{"compound": "tetragonal Zr2RuPd", "space_group": "P4/mmm", "system": "neutral vacancy on the ruthenium sublattice, periodic cell with 32 atoms", "method": "HISS", "density of states within about 0.4 eV of the Fermi level [states/eV per atom]": 0.635}
{"compound": "tetragonal Co5Se8", "space_group": "I-4m2", "method": "r2SCAN+rVV10", "density of states within about 0.4 eV of the Fermi level [states/eV per atom]": 0.560}
{"compound": "tetragonal Mo3B2", "space_group": "P4/mbm", "method": "r2SCAN meta-GGA", "density of states within about 0.4 eV of the Fermi level [states/eV per atom]": 0.487}
{"compound": "L12 VPd3", "method": "AM05", "remark": "not the ground state", "density of states within about 0.4 eV of the Fermi level [states/eV per atom]": 1.001, "spin polarisation near the Fermi level [%]": 74.72, "largest spin moment on one atom [μB]": 1.339}